Compound, Space group, Method, Result
Ga2NP, No. 160, DFT-r2SCAN, density of states within about 0.2 eV of the Fermi energy 0.061 states/eV per atom
TiIrCuGa, F-43m, MACE-MPA-0 (machine-learned potential), atomic volume 14.3 A^3/atom